| Formula | Space group | System | Functional | Result |
|---|---|---|---|---|
| orthorhombic WP | - | ε_biax = +3% in the (001) plane | r²SCAN | lowest optical phonon frequency at Γ (imaginary shown as negative) 120.8 cm^-1 |
| CaMg5P4 (calcium magnesium phosphide) | P-3m1, trigonal | ε_biax = +2.4% in the (0001) plane | HSE06 | lowest optical phonon frequency at Γ (imaginary shown as negative) 85.13 cm^-1 |
| Cs2PdTe2 | Immm | - | PET-OMAD-S (machine-learned potential) | lowest optical phonon frequency at Γ (imaginary shown as negative) 42.32 cm^-1 |
| SiS2 | P3221, trigonal | - | PET-OMAD-S (machine-learned potential) | lowest optical phonon frequency at Γ (imaginary shown as negative) 63.97 cm^-1 |
| MnAlGe (manganese aluminum germanide) | Pnma, orthorhombic | - | GGA-PBEsol | lowest optical phonon frequency at Γ (imaginary shown as negative) 119.4 cm^-1 |
| Ca4SbTe2Cl | I4/mmm, tetragonal | - | LDA | lowest optical phonon frequency at Γ (imaginary shown as negative) 47.58 cm^-1 |
| CdSiP2 | I-42d, tetragonal | uniaxial strain ∥ [100]: +1.5%, transverse dimensions constant | GGA-PBEsol | lowest optical phonon frequency at Γ (imaginary shown as negative) 65.31 cm^-1 |
| Ti2Sn3S4Se6 | P3m1, trigonal | in the Hf2Sn3S4Se6 lattice | PET-OMat-S+D3(BJ) (machine-learned potential) | lowest optical phonon frequency at Γ (imaginary shown as negative) -108.6 cm^-1 |
| SeF4 | P21, monoclinic | - | rVV10 | lowest optical phonon frequency at Γ (imaginary shown as negative) 31.87 cm^-1 |
| In4GaNAs4 | I-4, tetragonal | - | GGA-PBEsol | lowest optical phonon frequency at Γ (imaginary shown as negative) 58.43 cm^-1 |
| CdMg3Te4 (cadmium magnesium telluride) | Pmm2, orthorhombic | - | PET-OMat-S (machine-learned potential) | lowest optical phonon frequency at Γ (imaginary shown as negative) 33.43 cm^-1 |
| V2Ni3 | I4/mmm | on the lattice of V2Pd3 | HSE06 | lowest optical phonon frequency at Γ (imaginary shown as negative) 69.09 cm^-1 |
| LaTaO4 (lanthanum tantalum oxide) | I41/a, tetragonal | - | PET-OMat-S (machine-learned potential) | lowest optical phonon frequency at Γ (imaginary shown as negative) 66.64 cm^-1 |
| LaNi3Cu2 | P6/mmm | +2.4% biaxial strain in the (0001) plane | GGA-PBEsol | lowest optical phonon frequency at Γ (imaginary shown as negative) 55.23 cm^-1 |
| NaLi2AcP2 (sodium lithium actinium phosphide) | P-3m1, trigonal | biaxially strained by -4.5% in the (0001) plane, cell otherwise fixed | GGA-PBEsol | lowest optical phonon frequency at Γ (imaginary shown as negative) 113.7 cm^-1 |
| GaO (gallium oxide) | Imm2, orthorhombic | - | GGA-PBEsol | lowest optical phonon frequency at Γ (imaginary shown as negative) 138.6 cm^-1 |
| Ru2AlCu | R-3m | on the lattice of Ru2NiCu | r²SCAN | lowest optical phonon frequency at Γ (imaginary shown as negative) 79.91 cm^-1 |
| monoclinic Cu2GeS3 | - | uniaxial strain ∥ [001]: +1.6%, transverse dimensions constant | r²SCAN | lowest optical phonon frequency at Γ (imaginary shown as negative) 69.21 cm^-1 |
| AgSn2 intermetallic | Fm-3m, cubic | in the CuSn2 lattice | GGA-PBEsol | lowest optical phonon frequency at Γ (imaginary shown as negative) 133.3 cm^-1 |
| LaAg3Ga intermetallic | I4mm, tetragonal | - | GGA-PBEsol | lowest optical phonon frequency at Γ (imaginary shown as negative) 75.85 cm^-1; phonon contribution to the basal-plane electrical resistivity at 300 K 33.29 μΩ-cm; phonon contribution to the c-axis resistivity at 300 K 30.27 μΩ-cm; e-ph coupling constant 0.591; electron mean free path (EMFP) at 300 K 4.080 nm |
| Sr3Ag2Mg2P4 (strontium silver magnesium phosphide) | P-3m1, trigonal | ε_biax = +2% in the (10-10) plane | GGA-PBEsol | lowest optical phonon frequency at Γ (imaginary shown as negative) 52.20 cm^-1 |
| Cd3ZnO4 (cadmium zinc oxide) | P-43m, cubic | - | vdW-DF3-opt1 | lowest optical phonon frequency at Γ (imaginary shown as negative) 69.78 cm^-1 |
| AlB2-type YSi2 | - | - | LDA | lowest optical phonon frequency at Γ (imaginary shown as negative) 129.9 cm^-1 |
| Ba2SiS4 | Ama2 | - | GGA-PBEsol | lowest optical phonon frequency at Γ (imaginary shown as negative) 37.65 cm^-1; mean high-frequency relative permittivity 4.893; direction-averaged n(0) 2.212 |